First-principles data

rev-vdW-DF2 gives an ordered monolayer of the silanetriol C10H7F17O3Si (O-H* + R-Si(OH)3 → O-Si(OH)2R* + H2O, R = 1H,1H,2H,2H-perfluorodecyl) on hydroxylated wurtzite ZnO(0001), with 5.6 bridging OH per nm² (remark: this kind of calculation missed its lab check; the polar slab has an unscreened field; the silanes aren't cross-linked; at one density or more, protons moved, so the layer isn't quite the equation's product; at one density or more, includes a rearrangement of the surface) a packing density with the lowest energy per molecule (out of 2.22, 2.77 and 3.7) of 2.77 molecules/nm².